Calculated properties

Compound	Symmetry	Case	Theory	Remark	Result	experimental value
Zr₂Ti₃N₅	No. 166	-	r2SCAN	-	near-Fermi-level density of states (DOS, window half-width ≈ 0.4 eV) 0.363 states/eV per atom	-
InAlO₃(010) slab	No. 9	d_slab = 6.1 Å	RPBE	-	theoretical smallest direct gap 2.195 eV	-
CoFe	Imma	(001) surface, 8.1 Å film	PBE	-	near-Fermi-level density of states (DOS, window half-width ≈ 0.2 eV) 0.794 states/eV per atom; spin polarization near the Fermi level -63.12 %; highest spin moment of any atom 2.899 μ_B	-
rock-salt lead telluride(001) slab	No. 225	d_slab = 9.8 Å	PBE	-	E_vac − E_CBM 3.7 eV	PbTe (Fm-3m): electron affinity 4.6 eV
LiGaGe-type lithium zinc antimonide(101̄0) slab	-	d_slab = 11.6 Å	SCAN	doubtful: it includes the strain energy of another functional's geometry	surface energy σ 0.9 J/m2	-
Y₂Ni₂SiTe	No. 160	Hf-on-Y substitution (site 1 of 2), substituted fraction x = 1/8	MACE-MPA-0 (machine-learned potential)	-	energy of substitution 0.2 eV	-
copper(110) slab	No. 225	d_slab = 8.8 Å	PBE	doubtful: it includes the strain energy of another functional's geometry	surface energy σ 1.5 J/m2	Cu (Fm-3m): mean surface energy 1.65 J/m² (solid-vapour)
TiNbC₂	No. 166	-	LDA	-	near-Fermi-level density of states (DOS, window half-width ≈ 0.2 eV) 0.317 states/eV per atom; avg. Fermi velocity vF 6.069 10⁵ m/s	-